First-principles data

compound & case & method & remark & TS bond length of the Ti–Cl bond that is cleaved [Å] & lower bound on the imaginary mode frequency at the first-order saddle point [cm^-1] \\
\hline
uncovered Al(111) surface & reaction TiCl4 → TiCl3* + Cl* (dissociative adsorption), A = 1.10 nm² per surface cell & r2SCAN+rVV10 & a structure isn't fully relaxed & 3.26 & 57 \\